{"compound": "SiF2 adsorbed on Ni/Si-terminated NiSi(010) (axes b < a < c)", "method": "rev-vdW-DF2", "remark": "some starts fell apart, so it may be short-lived", "zero-point energy change on adsorption [eV]": 0.06, "net Bader charge on the adsorbate [e]": -0.12, "work function change on adsorption (one adsorbate per 1.16 nm²) [eV]": 0.33, "highest harmonic wavenumber of the adsorbate [cm-1]": 852}
{"compound": "CH3CHO(ads) on Ru(0001)", "method": "rev-vdW-DF2", "zero-point energy change on adsorption [eV]": 0.03, "net Bader charge on the adsorbate [e]": -0.57, "work function change on adsorption (one adsorbate per 1.02 nm²) [eV]": -0.35, "highest harmonic wavenumber of the adsorbate [cm-1]": 3017}
{"compound": "cyclo[C(CHCH2)CHCHCHCHCH](ads) on Mo(321)", "method": "rev-vdW-DF2", "zero-point energy change on adsorption [eV]": -0.13, "net Bader charge on the adsorbate [e]": -1.52, "work function change on adsorption (one adsorbate per 1.11 nm²) [eV]": -0.53, "highest harmonic wavenumber of the adsorbate [cm-1]": 3051}
{"compound": "SiClF3 adspecies on the Si termination of C54 TiSi2(111)", "method": "rev-vdW-DF2", "zero-point energy change on adsorption [eV]": 0.02, "net Bader charge on the adsorbate [e]": -0.05, "work function change on adsorption (one adsorbate per 1.36 nm²) [eV]": 0.03, "highest harmonic wavenumber of the adsorbate [cm-1]": 961}